{"formula": "AlSeCl7", "sg": "No. 160", "xc": "r2SCAN+D4", "density [g/cm³]": 2.13, "energy above competing phases [meV/atom]": 19}
{"formula": "Sc6IrSb2", "sg": "P-62m", "xc": "DFT (PBE)", "density [g/cm³]": 5.79, "energy above competing phases [meV/atom]": 4, "cohesive energy [eV/atom]": 4.95, "states at Fermi level [per eV per atom]": 1.32}
{"formula": "AcIrH3", "sg": "No. 221", "xc": "r2SCAN meta-GGA", "density [g/cm³]": 11.83, "energy above competing phases [meV/atom]": 172, "cohesive energy [eV/atom]": 4.02, "states at Fermi level [per eV per atom]": 0.24}
{"formula": "YSn2", "sg": "Cmcm", "xc": "r2SCAN meta-GGA", "density [g/cm³]": 6.85, "energy above competing phases [meV/atom]": -20, "cohesive energy [eV/atom]": 4.19, "states at Fermi level [per eV per atom]": 0.39}
{"formula": "NaCuSe", "sg": "No. 129", "xc": "r2SCAN meta-GGA", "density [g/cm³]": 4.90, "energy above competing phases [meV/atom]": 41, "cohesive energy [eV/atom]": 3.22}
{"formula": "Sr19V12O49", "sg": "No. 143", "case": "NM calculation", "xc": "r2SCAN meta-GGA", "density [g/cm³]": 3.85, "cohesive energy [eV/atom]": 5.95}
{"formula": "NaZrS2", "sg": "P-3m1", "xc": "r2SCAN meta-GGA", "density [g/cm³]": 3.69, "energy above competing phases [meV/atom]": 29, "cohesive energy [eV/atom]": 4.89, "states at Fermi level [per eV per atom]": 0.39}
{"formula": "Na3CaW4O7N5", "sg": "No. 1", "xc": "r2SCAN+rVV10", "density [g/cm³]": 7.32, "energy above competing phases [meV/atom]": 38, "cohesive energy [eV/atom]": 5.88}
{"formula": "CuAuBr4", "sg": "I-4", "xc": "r2SCAN+rVV10", "density [g/cm³]": 5.62, "energy above competing phases [meV/atom]": 35, "cohesive energy [eV/atom]": 2.57}
{"formula": "ZrRhSb", "sg": "No. 216", "xc": "r2SCAN meta-GGA", "density [g/cm³]": 8.41, "cohesive energy [eV/atom]": 5.70}
{"formula": "C15 CaIr2", "sg": "No. 227", "xc": "r2SCAN meta-GGA", "density [g/cm³]": 13.21, "energy above competing phases [meV/atom]": 21, "cohesive energy [eV/atom]": 5.97, "states at Fermi level [per eV per atom]": 0.61}
{"formula": "RhH2", "sg": "P63mc", "xc": "r2SCAN meta-GGA", "density [g/cm³]": 8.44, "energy above competing phases [meV/atom]": 54, "cohesive energy [eV/atom]": 3.34, "states at Fermi level [per eV per atom]": 0.25}
{"formula": "Ag2SiAs2", "sg": "I-42d", "xc": "r2SCAN meta-GGA", "density [g/cm³]": 6.35, "energy above competing phases [meV/atom]": 56, "cohesive energy [eV/atom]": 3.24}
{"formula": "BaRh3B2", "sg": "No. 191", "xc": "DFT (PBE)", "density [g/cm³]": 9.08, "energy above competing phases [meV/atom]": 11, "cohesive energy [eV/atom]": 5.69, "states at Fermi level [per eV per atom]": 0.30}
{"formula": "PaIr2B2C", "sg": "No. 139", "xc": "r2SCAN meta-GGA", "density [g/cm³]": 14.38, "energy above competing phases [meV/atom]": -34, "cohesive energy [eV/atom]": 7.42, "states at Fermi level [per eV per atom]": 0.50}
{"formula": "CsSrAsO4", "sg": "No. 63", "xc": "r2SCAN meta-GGA", "density [g/cm³]": 4.71, "energy above competing phases [meV/atom]": 69, "cohesive energy [eV/atom]": 4.59}